formula  space group  case  functional  result
Fe3Pt  Pm-3n  -  r²SCAN  formation energy -0.21 eV per atom
PdSn2O6  P4_2/mnm  -  r²SCAN  energy above competing phases 24 meV/atom
GePS  Pnma  -  HSE06  calculated band gap 1.60 eV
paracelsian (BaAl2Si2O8)  -  -  Boltzmann equation in the hybrid HSE06  share of the lattice thermal conductivity that is tunnelling between modes at 300 K by the Boltzmann equation in HSE06 14.73 %; ratio of the best direction's lattice thermal conductivity to the worst's at 300 K by the Boltzmann equation in HSE06 1.23; mean width of the phonons, as a share of their frequency, at 300 K by the Boltzmann equation in HSE06 1.49 %
Sr2Nd4Y2Bi4O6Te  I4/mmm  -  r²SCAN  bulk modulus 61 GPa
TiNb6V4O14  C2/c  gap: HSE06, wavelength: 589, thickness: 500  r²SCAN+U with independent particles and HSE06's gap, at long wavelengths  long-wave refractive index by independent particles 2.99; long-wave birefringence by independent particles 0.938
In5O2  P-3m1  spin-orbit: if heavy  anisotropic Eliashberg theory in r²SCAN  superconducting temperature by anisotropic Eliashberg theory in r2SCAN, with any correction for spin-orbit coupling 4.9 K
CePd3Se4  Pm-3n  -  r²SCAN  volume 21.9 Å³ per atom
(01-12)-oriented TaBe3 surface  R-3m  -  r²SCAN  work function 4.21 eV
(110)-oriented Sr5Ge2N6 surface  C2/m  -  r²SCAN  surface energy 0.84 J/m²
CdCrTe2  I-42d  (102) surface  r²SCAN  surface energy 0.32 J/m²
Ti2IrCuGe2  I-42d  -  r²SCAN  calculated band gap 0.26 eV
InAl11O17  P63/mmc  -  HSE06  calculated least direct gap 4.80 eV
Au2NbIrTe4  P2/m  without spin polarization  r²SCAN+rVV10  formation energy -0.02 eV per atom
Ge5P12Se5  Pm  -  r²SCAN+rVV10  volume 22.1 Å³ per atom
HfMoSi  P4/nmm  -  r²SCAN  magnetic moment 0.00 μB per atom